| crystal | space group | functional | result |
|---|---|---|---|
| CaMo6S8 | R-3 | r²SCAN | shortest Mo–S bond length 2.40 Å; shortest Ca–S bond length 2.72 Å |
| BiZn$_2$O$_6$P | Pnma | r²SCAN | shortest P–O bond length 1.53 Å; shortest Zn–O bond length 1.98 Å; shortest Bi–O bond length 2.19 Å |
| RhFeSr$_3$O$_7$ | I4mm | r²SCAN | shortest Fe–O bond length 1.88 Å; shortest Rh–O bond length 1.94 Å; shortest Sr–O bond length 2.45 Å |
| BiBaBS$_4$ | C2/m | r²SCAN | shortest B–S bond length 1.79 Å; shortest Bi–S bond length 2.51 Å; shortest Ba–S bond length 3.24 Å |
| CeCu2Cl6 | R3 | r2SCAN+rVV10 | shortest Cu–Cl bond length 2.21 Å; shortest Ce–Cl bond length 2.66 Å |
| D022 HfGa3 | I4/mmm | r²SCAN | nearest-neighbour spacing d(Ga–Ga) 2.73 Å; shortest Hf–Ga bond length 2.73 Å |
| V$_{15}$TiO$_{24}$ | P1 | r²SCAN | shortest Ti–O bond length 1.88 Å; shortest V–O bond length 1.94 Å |
| Hg$_3$Te$_2$Se | Imm2 | r2SCAN+rVV10 | shortest Hg–Se bond length 2.66 Å; shortest Hg–Te bond length 2.81 Å |
| Cu2ZnSnS4 | I-42m | r²SCAN | shortest Cu–S bond length 2.30 Å; shortest Zn–S bond length 2.35 Å; shortest Sn–S bond length 2.44 Å |
| BiAg$_3$S$_3$ | P2$_1$/c | r²SCAN | shortest Ag–S bond length 2.44 Å; shortest Bi–S bond length 2.57 Å |
| TaNbO4 | C2/m | r²SCAN | shortest Ta–O bond length 1.78 Å; shortest Nb–O bond length 2.05 Å |
| RuB2 | Pmmn | r²SCAN | nearest-neighbour spacing d(B–B) 1.82 Å; shortest Ru–B bond length 2.16 Å |
| BaScPt | P4/nmm | r2SCAN+rVV10 | shortest Sc–Pt bond length 2.70 Å; shortest Ba–Pt bond length 3.51 Å |
| MoFeMn$_2$O$_6$ | P1 | r2SCAN+U | shortest Mo–O bond length 1.83 Å; shortest Fe–O bond length 1.94 Å; shortest Mn–O bond length 2.06 Å |
| Rh$_3$Ba$_8$S | R-3m | r2SCAN+rVV10 | shortest Ba–Rh bond length 3.02 Å; shortest Ba–S bond length 3.12 Å |
| Ag3VO4 | C2/c | r²SCAN | shortest V–O bond length 1.72 Å; shortest Ag–O bond length 2.16 Å |
| 15R-SiC | R3m | r²SCAN | shortest Si–C bond length 1.88 Å |
| AlY$_2$Si$_2$ | Immm | r²SCAN | nearest-neighbour spacing d(Si–Si) 2.39 Å; shortest Al–Si bond length 2.63 Å; shortest Y–Si bond length 3.00 Å |
| NbRu | P4/mmm | r²SCAN | shortest Nb–Ru bond length 2.74 Å |
| Si$_2$Te | Cmcm | r2SCAN+rVV10 | nearest-neighbour spacing d(Si–Si) 2.36 Å; shortest Si–Te bond length 2.53 Å |
| Y$_7$LaO$_{12}$ | I2$_1$2$_1$2$_1$ | r²SCAN | shortest Y–O bond length 2.23 Å; shortest La–O bond length 2.35 Å |
| weberite-type La3TaO7 | Cmcm | r²SCAN | shortest Ta–O bond length 1.99 Å; shortest La–O bond length 2.34 Å |
| YS$_2$H$_2$Cl | P2$_1$/m | r2SCAN+rVV10 | shortest H–S bond length 1.35 Å; shortest H–Cl bond length 2.69 Å; shortest Y–Cl bond length 2.77 Å |
| NbTaCuS$_4$ | P3m1 | r2SCAN+rVV10 | shortest Cu–S bond length 2.18 Å; shortest Ta–S bond length 2.45 Å; shortest Nb–S bond length 2.46 Å |